| Crystal | Case | Method | Remark | Shortest bond length Zn-O [Å] | Longest bond length Zn-O [Å] | Bond length Zn-O (to the adsorbate) [Å] |
|---|---|---|---|---|---|---|
| hydroxylated wurtzite ZnO(0001), with 5.6 bridging OH per nm² | surface Zn atom (bonded to 3 O, and to O of the adsorbate; 1.4 Å below the adsorbate-free surface's top heavy atom; one of 2 alike) beside the adsorbed product of the step OH* + HCOOH → O2CH* + H2O, coverage 0.92 per nm² | r²SCAN+rVV10 | the slab has an unscreened polarization field; the product may have lower forms | 1.93 | 1.95 | 2.02 |